formula, case, theory, remark, thermochemical onset at 0 K [eV]
gas-phase dissociative ionization e⁻ + BuPO3H2 → CH3CHCH2CH2P(O)(OH)2 + H⁺ + 2 e⁻, parent molecule: butylphosphonic acid, PBE0-D3(BJ)//ωB97X-D3(BJ), not checked against measurements, 17.64
gas-phase DEA channel MoO2(OH)2 + e⁻ → MoO2(OH)⁻ + OH, -, CCSD(T)//ωB97X-D3(BJ), not checked against measurements; some of this molecule's thresholds have a large triples correction, 2.65
dissociative electron attachment to gas-phase NiCl2(py) yielding NiCl2⁻ and pyridine, py: pyridine, PBE0-D3(BJ)//ωB97X-D3(BJ), not checked against measurements, -1.44
dissociative ionization of gas-phase SiHBr2I by electron impact to give SiBr2I⁺ + H + 2e⁻, -, ωB97M-V//ωB97X-D3(BJ), not checked against measurements, 11.10
gas-phase dissociative ionization e⁻ + ZrCl2(NEtMe) → ZrCl2⁺ + NEtMe + 2 e⁻, -, r²SCAN-D4//ωB97X-D3(BJ), not checked against measurements, 11.15
dissociative ionization of gas-phase MoHF3 by electron impact to give MoF3⁺ + H + 2e⁻, -, CCSD(T)//ωB97X-D3(BJ), not checked against measurements, 11.99
gas-phase dissociative electron attachment e⁻ + SiMe2 → SiMe⁻ + CH3, -, r²SCAN-D4//ωB97X-D3(BJ), not checked against measurements, 1.91
the gas-phase dissociative electron attachment e⁻ + Mo(MeCp)(CO) → Mo(MeCp)⁻ + CO, -, r²SCAN-D4//ωB97X-D3(BJ), not checked against measurements; a ground state's spin is unsure, 1.42
gas-phase dissociative ionization e⁻ + MeSO3H → CH2SO2OH + H⁺ + 2 e⁻, parent molecule: methanesulfonic acid, CCSD(T)//ωB97X-D3(BJ), not checked against measurements, 18.05
gas-phase ion-pair formation e⁻ + AsH2(SMe) → AsH2⁺ + SMe⁻ + e⁻, -, CCSD(T)//ωB97X-D3(BJ), not checked against measurements, 9.96
gas-phase dissociative electron attachment e⁻ + Sn(OtBu)4 → Sn(OtBu)3 + OtBu⁻, -, ωB97M-V//ωB97X-D3(BJ), not checked against measurements, 1.63
gas-phase dissociative ionization e⁻ + ZnEt2(NHMe2) → ZnEt2⁺ + HNMe2 + 2 e⁻, -, PBE0-D3(BJ)//ωB97X-D3(BJ), not checked against measurements, 8.34
the gas-phase dissociative ionization e⁻ + LaO(OH) → LaO + OH⁺ + 2 e⁻, -, PBE0-D3(BJ)//ωB97X-D3(BJ), not checked against measurements, 17.56
the gas-phase dissociative electron attachment e⁻ + HfO(OH) → HfO + OH⁻, -, r²SCAN-D4//ωB97X-D3(BJ), not checked against measurements, 3.53
electron ionization of gaseous Bi(NH2)2 with neutral loss of Bi(NH2) to leave NH2⁺ and 2 free electrons, -, ωB97M-V//ωB97X-D3(BJ), not checked against measurements, 13.09
the gas-phase dissociative ionization e⁻ + YCl2(SMe) → YCl(SMe) + Cl⁺ + 2 e⁻, -, PBE0-D3(BJ)//ωB97X-D3(BJ), not checked against measurements, 18.27
gas-phase dissociative electron attachment e⁻ + TiCl3(NEtMe) → TiCl2(NEtMe)⁻ + Cl, -, ωB97M-V//ωB97X-D3(BJ), not checked against measurements, 2.66
the gas-phase ion-pair formation e⁻ + AlCl2(StBu) → AlCl2⁻ + StBu⁺ (rearranged) + e⁻, -, ωB97M-V//ωB97X-D3(BJ), not checked against measurements, 7.78
formation of the BFI⁺/I⁻ ion pair in electron collisions with free BFI2 molecules, -, B2GP-PLYP-D3(BJ)//ωB97X-D3(BJ), not checked against measurements, 7.81
gas-phase dissociative ionization e⁻ + CoCp(CO) → Co(CO) + Cp⁺ + 2 e⁻, -, B2GP-PLYP-D3(BJ)//ωB97X-D3(BJ), not checked against measurements, 12.26
the gas-phase dissociative electron attachment e⁻ + C2F5CH2OH → C2F5 + CH2OH⁻, "parent molecule: 2,2,3,3,3-pentafluoro-1-propanol", PBE0-D3(BJ)//ωB97X-D3(BJ), not checked against measurements, 4.12
the gas-phase dissociative ionization e⁻ + InCpMe → InCp + CH3⁺ + 2 e⁻, -, PBE0-D3(BJ)//ωB97X-D3(BJ), not checked against measurements, 10.22
gas-phase electron-impact dissociative ionization ZnCl2(AsH3) + e⁻ → Cl⁺ + ZnCl(AsH3) + 2e⁻, -, ωB97M-V//ωB97X-D3(BJ), not checked against measurements, 17.50
formation of the SnClBr⁺/Cl⁻ ion pair in electron collisions with free SnCl2Br molecules, -, ωB97M-V//ωB97X-D3(BJ), not checked against measurements, 8.01